DFT results

According to r2SCAN+U, fresnoite-type Rb2V3O8 has a hole mass (in the ab plane) of 5.2 m_e. At the r2SCAN meta-GGA level, CsNaNbOF5 in No. 60 shows a hole mass (along a) of 9.8 m_e. According to r2SCAN meta-GGA, BaMg2(AsO4)2 in No. 148 has a hole mass (in the ab plane) of 3.2 m_e and a hole mass (along c) of 3.1 m_e. According to r2SCAN meta-GGA, Ba2ZnMoN4 in No. 59 has a hole mass (along c) of 1.8 m_e, a hole mass (along b) of 2.9 m_e and a hole mass (along a) of 4.6 m_e. According to r2SCAN meta-GGA, Ca3SbN in No. 194 has a hole mass (in the ab plane) of 0.56 m_e and a hole mass (along c) of 0.14 m_e. At the r2SCAN meta-GGA level, Ti2FePdSb2 in No. 122 shows a hole mass (in the ab plane) of 0.80 m_e and a hole mass (along c) of 36 m_e. According to r2SCAN+rVV10, scandium sesquitelluride in No. 15 has a hole mass (at 6° from c) of 0.16 m_e, a hole mass (along b) of 0.30 m_e and a hole mass (at 6° from the normal to the bc plane) of 0.38 m_e. At the r2SCAN meta-GGA level, Na3RhF7 in No. 8 shows a hole mass (along b) of 13 m_e, a hole mass (at 7° from a) of 14 m_e and a hole mass (at 7° from the normal to the ab plane) of 49 m_e. At the r2SCAN+rVV10 level, thallic iodate in No. 148 shows a hole mass (in the ab plane) of 6.4 m_e and a hole mass (along c) of 3.8 m_e. At the r2SCAN+U level, BaMn(SeO4)2 in No. 148 shows a hole mass (in the ab plane) of 5.4 m_e and a hole mass (along c) of 23 m_e. At the r2SCAN+U level, Zn2VO4 in No. 91 shows a hole mass (in the ab plane) of 6.7 m_e and a hole mass (along c) of 14 m_e. According to r2SCAN meta-GGA, CdSO4 in Cmcm has a hole mass (along a) of 1.7 m_e, a hole mass (along c) of 1.8 m_e and a hole mass (along b) of 2.5 m_e. According to r2SCAN meta-GGA, LiYHf2N4 in No. 63 has a hole mass (along c) of 0.41 m_e, a hole mass (along b) of 2.8 m_e and a hole mass (along a) of 3.5 m_e. According to r2SCAN+rVV10, C4H8ClLiO2 in P212121 has a hole mass (along c) of 10 m_e, a hole mass (along a) of 14 m_e and a hole mass (along b) of 20 m_e. At the r2SCAN+U level, MgFeGe2O6 in No. 15 shows a hole mass (along c) of 4.0 m_e. At the r2SCAN+rVV10 level, K7O2I2Cl in I4/mmm shows a hole mass (in the ab plane) of 1.4 m_e. According to r2SCAN meta-GGA, Ca4Th3PuN8 in No. 166 has a hole mass (in the ab plane) of 0.56 m_e and a hole mass (along c) of 2.8 m_e. According to r2SCAN+rVV10, Ni3P2Se8 in No. 164 has a hole mass (in the ab plane) of 2.5 m_e and a hole mass (along c) of 1.1 m_e. According to r2SCAN meta-GGA, SrYAl3O7 in No. 35 has a hole mass (along c) of 2.8 m_e and a hole mass (along b) of 7.3 m_e. At the r2SCAN meta-GGA level, KCrGeS3 in No. 11 shows a hole mass (along b) of 0.49 m_e, a hole mass (at 19° from the normal to the ab plane) of 1.3 m_e and a hole mass (at 19° from a) of 8.0 m_e. At the r2SCAN+rVV10 level, In2HfF6 in C2/m shows a hole mass (at 5° from c) of 0.73 m_e, a hole mass (at 5° from the normal to the bc plane) of 1.1 m_e and a hole mass (along b) of 1.9 m_e. At the r2SCAN+rVV10 level, Rb6O2Se in No. 12 shows a hole mass (along b) of 3.2 m_e and a hole mass (along a) of 9.8 m_e. According to r2SCAN meta-GGA, K2Be2SnF8 in No. 166 has a hole mass (in the ab plane) of 3.7 m_e and a hole mass (along c) of 14 m_e. According to r2SCAN meta-GGA, CsTlCuF6 in Imma has a hole mass (along c) of 1.8 m_e and a hole mass (along b) of 2.6 m_e.